Q: What does WC give for Al2ScLuO6 (R3) (remark: doubtful: it includes the strain energy of another functional's geometry)?
A: The energy of formation is -3.31 eV per atom.